DFT results

| Compound | Case | Functional | Remark | ΔE<sub>B</sub>(F 1s) relative to gas-phase C<sub>4</sub>F<sub>6</sub>, F bonded to C at 1.35 Å [eV] |
|---|---|---|---|---|
| hydroxylated m-HfO<sub>2</sub>(001) slab with 7.6 bridge-bonded OH per nm² of surface | F atom (in C4HF6; bonded to C, and to Hf of the surface) of reacted hexafluorobutadiene (turned into C4HF6 (with H from the slab, on Hf and O)), adsorbate coverage of 0.95 per nm² | HSE06 ΔSCF on r²SCAN+rVV10 geometries | not checked against measurements; other products may be lower | -1.67 |